DFT results

HSE06 run on α-Al₂O₃, (Vac_Al–Mg_Al) defect complex, lowest-energy configuration for each charge state (remark: the pair may not be bound; the supercell may bias an open shell's anisotropy; a charge isn't stable at this strain; not checked against measurements) finished: ΔE_form (+2% biaxial strain, (001) plane, q = -2, E_F at VBM) = -739 meV